Computed values

Formula	Space group	Case	Theory	Result	measured
Sr6ZrO8	Fm-3m	-	HSE06	theoretical minimum vertical band gap 5.291 eV	-
Ag2HgGeSe3Te	Cm	-	LDA	V/N 27 A^3/atom	-
Sc6In2GaS3	C2/m	-	PBEsol	formation energy -1.3 eV atom⁻¹	-
tetragonal ScBaGeF	P4/nmm, tetragonal	(110) plane strained biaxially by +2%, remaining dimensions unchanged	WC	theoretical VBM–CBM gap 0.6 eV	-
trigonal TiSi₂S₆	P3̄1m, trigonal	-	MACE-MPA-0 (machine-learned potential)	single-crystal elastic constant C44 40.76 GPa; Poisson's ratio (Hill) 0.305; polycrystalline longitudinal sound velocity 6.661 km s⁻¹; vt (polycrystal) 3.530 km s⁻¹; θD from the mean sound velocity 451.9 K	-
BaSrAg2P2	P-3m1	-2.4% biaxial strain in the (0001) plane	HSE06	V/N 24 A^3/atom	-
Ag4SnSb	P4mm	-	MACE-MPA-0 (machine-learned potential)	single-crystal elastic constant C44 8.74 GPa; Poisson's ratio (Hill) 0.400; polycrystalline longitudinal sound velocity 2.970 km s⁻¹; vt (polycrystal) 1.215 km s⁻¹; θD from the mean sound velocity 147.2 K	-
cubic strontium chloride	-	biaxially strained by -1.2% in the (111) plane	evGW0@r2SCAN	theoretical VBM–CBM gap 8.0 eV	unstrained SrCl2 (Fm-3m): band gap 7.5 eV
CoNbO3	R-3	-	PBEsol	V/N 11 A^3/atom	-
tetragonal RhYSi	P4/nmm, tetragonal	-	r2SCAN	theoretical VBM–CBM gap 0.0 eV	-
Na2ZnGeTe4	I-4	-	PET-OMat-S (machine-learned potential)	formation energy -0.5 eV atom⁻¹	-
Ga3AlNAs3	Amm2	-	BEEF-vdW	V/N 21 A^3/atom	-